r2SCAN+rVV10 predicts that CaRaAs<sub>2</sub> (space group P-6m2, hexagonal) has an Im ε<sub>inter</sub> at ħω = 0.5 eV of 0.50, an Im ε<sub>inter</sub> at ħω = 0.75 eV of 0.59, an Im ε<sub>inter</sub> at ħω = 1 eV of 0.46, an Im ε<sub>inter</sub> at ħω = 1.25 eV of 0.92, an Im ε<sub>inter</sub> at ħω = 1.5 eV of 0.91 and an Im ε<sub>inter</sub> at ħω = 2 eV of 4.3. r2SCAN meta-GGA gives La2Rh3PtSi4 (space group P-4m2) an Im ε<sub>inter</sub> at ħω = 0.5 eV of 61, an Im ε<sub>inter</sub> at ħω = 0.75 eV of 51, an Im ε<sub>inter</sub> at ħω = 1 eV of 37, an Im ε<sub>inter</sub> at ħω = 1.25 eV of 26, an Im ε<sub>inter</sub> at ħω = 1.5 eV of 21 and an Im ε<sub>inter</sub> at ħω = 2 eV of 13. r2SCAN meta-GGA gives InZn<sub>3</sub>Au<sub>5</sub> (space group P6<sub>3</sub>/mcm, hexagonal) an Im ε<sub>inter</sub> at ħω = 0.5 eV of 112, an Im ε<sub>inter</sub> at ħω = 0.75 eV of 82, an Im ε<sub>inter</sub> at ħω = 1 eV of 60, an Im ε<sub>inter</sub> at ħω = 1.25 eV of 38, an Im ε<sub>inter</sub> at ħω = 1.5 eV of 19 and an Im ε<sub>inter</sub> at ħω = 2 eV of 15. r2SCAN meta-GGA predicts that Pd<sub>3</sub>Ba<sub>2</sub>As<sub>3</sub> (space group Immm, orthorhombic) has an Im ε<sub>inter</sub> at ħω = 3 eV of 7.8 and an Im ε<sub>inter</sub> at ħω = 5 eV of 7.1. r2SCAN meta-GGA gives CuMgSi (space group Imm2, orthorhombic) an Im ε<sub>inter</sub> at ħω = 3 eV of 22 and an Im ε<sub>inter</sub> at ħω = 5 eV of 7.5. r2SCAN meta-GGA gives Pt2Al3 (space group P-3m1) an Im ε<sub>inter</sub> at ħω = 0.5 eV of 16, an Im ε<sub>inter</sub> at ħω = 0.75 eV of 9.4, an Im ε<sub>inter</sub> at ħω = 1 eV of 12, an Im ε<sub>inter</sub> at ħω = 1.25 eV of 13, an Im ε<sub>inter</sub> at ħω = 1.5 eV of 11 and an Im ε<sub>inter</sub> at ħω = 2 eV of 9.2. r2SCAN+rVV10 predicts that Pt2Te3Se (space group C2/m) has an Im ε<sub>inter</sub> at ħω = 0.5 eV of 26, an Im ε<sub>inter</sub> at ħω = 0.75 eV of 33, an Im ε<sub>inter</sub> at ħω = 1 eV of 45, an Im ε<sub>inter</sub> at ħω = 1.25 eV of 38, an Im ε<sub>inter</sub> at ħω = 1.5 eV of 29 and an Im ε<sub>inter</sub> at ħω = 2 eV of 28. r2SCAN meta-GGA gives Mg6Pt5Cu (space group P2/m) an Im ε<sub>inter</sub> at ħω = 3 eV of 8.8 and an Im ε<sub>inter</sub> at ħω = 5 eV of 4.8. r2SCAN meta-GGA gives Zr<sub>4</sub>AsP<sub>2</sub> (space group Cmcm, orthorhombic) an Im ε<sub>inter</sub> at ħω = 3 eV of 11 and an Im ε<sub>inter</sub> at ħω = 5 eV of 9.7. r2SCAN meta-GGA gives ZnRhRuNb (space group F-43m, cubic) an Im ε<sub>inter</sub> at ħω = 3 eV of 43 and an Im ε<sub>inter</sub> at ħω = 5 eV of 11. r2SCAN meta-GGA predicts that Ti2P (space group I4/mmm) has an Im ε<sub>inter</sub> at ħω = 3 eV of 13 and an Im ε<sub>inter</sub> at ħω = 5 eV of 11. r2SCAN meta-GGA predicts that Fe<sub>7</sub>Sc<sub>3</sub>B<sub>2</sub> (space group R-3m, rhombohedral) has an Im ε<sub>inter</sub> at ħω = 3 eV of 14 and an Im ε<sub>inter</sub> at ħω = 5 eV of 8.6.